Task: estimate the r2SCAN meta-GGA result for PdB₄ (R-3m).
Answer: ρ_0 × λ (∥ c) 12.93 10⁻¹⁶ Ω m²

Task: estimate the HSE06 hybrid DFT result for CrCdInF₆ (P312).
Answer: softest optical mode frequency at q = 0 (negative if unstable) 49.29 cm⁻¹

Task: estimate the mBEEF result for Ca2ZnY (P4mm).
Answer: theoretical band gap 0.00 eV

Q: What does PBEsol on HSE06 bands + spin-orbit coupling give for NbRuSb half-Heusler?
A: The directionally averaged electron mobility at 300 K is 419.0 cm2/V·s and the p-type carrier mobility at 300 K (orientational average) is 110.7 cm2/V·s.

Task: estimate the SevenNet-l3i5 (machine-learned potential) result for Ta₂WB₄ (Immm).
Answer: K_0 294 GPa

Task: estimate the HSE06 hybrid DFT result for δ-NbNi₃ ([010] axis strained uniaxially by +2%).
Answer: N(E) within ~0.2 eV of E_F 0.416 states/eV per atom, E_strained − E_unstrained 4.505 meV atom⁻¹ and uniaxial stress (+ tensile, − compressive) 5.793 GPa

Task: estimate the DFT (PBEsol) result for AgAlSTe (I2₁2₁2₁).
Answer: volume per atom 24.9 Å³ per atom

Q: What does PET-OMAD-S (machine-learned potential) give for Mg₂PtAuSb₂ (P-4m2)?
A: The K_0 is 81 GPa.